DFT results

As measured, unstrained SiC (4H, P63mc) has a band gap of 3.23 eV (300 K). We ran DFT-PBE on 4H-silicon carbide (sheared by +2.4% between the [11-20] and [1-100] axes) and found that its calculated band gap is 2.2 eV.

We ran rev-vdW-DF2 on TaWS4 (space group P-6m2) (keeping the TaWSe4 lattice) and found that its calculated band gap is 0.0 eV.

In the lab, KTaO3 (perovskite) shows a band gap of 3.5 eV (indirect). When potassium tantalate (KTaO3) (space group Cmcm) is calculated with DFT (LDA), the calculated band gap is 4.1 eV.

When MgSnZn2O4 (space group Cm) is calculated with DFT-PBEsol, the calculated band gap is 0.7 eV.

We ran HSE06@PBE on NaGaSi2O6 (space group C2/c) (+2.25% axial strain along [100] at fixed cross-section) and found that its calculated band gap is 5.7 eV.

We ran r2SCAN+rVV10 on mercurous bromide (HgBr) (space group I4/mmm) (sheared by +1.12% between the [110] and [001] axes) (remark: doubtful: the k-points may have missed a band edge, or a crossing of bands) and found that its calculated band gap is 2.2 eV.

When PAsO4 (space group Pnma) is calculated with GLLB-SC, the calculated band gap is 7.7 eV.

When Ba2SnTiO6 (space group P4/mmm) is calculated with r2SCAN+rVV10, the calculated band gap is 2.6 eV.

When Sn2S3Se (space group P3m1) is calculated with HSE06@PBE, the calculated band gap is 1.2 eV.

When LaY2LuO6 (space group P3m1) is calculated with DFT (r2SCAN), the calculated band gap is 4.4 eV.

We ran HSE06@PBE on Cs3La3Si2Br4 (space group Cc) (keeping the Cs3La3Si2I4 lattice) and found that its calculated band gap is 1.1 eV.

We ran GFN1-xTB (tight binding) on SnSi3CGe3 (space group Cm) (-0.75% (001) biaxial strain) (remark: doubtful: the gap is so narrow that the bands may be crossed or inverted) and found that its calculated band gap is 0.1 eV.

We ran rev-vdW-DF2 on Pb4SSe3 (space group Pm) (under 2 GPa) and found that its calculated band gap is 0.7 eV.

When MgSe (F-43m) is measured, the band gap is 4.0 eV (zincblende). When zincblende magnesium selenide is calculated with WC, the calculated band gap is 2.4 eV.

We ran r2SCAN+rVV10 on VReSe4 (space group P-6m2) (under 6 GPa) and found that its calculated band gap is 0.0 eV.

When Co3NiSi4 (space group R3) (+3% (0001) biaxial strain) is calculated with DFT-PBEsol, the calculated band gap is 0.0 eV.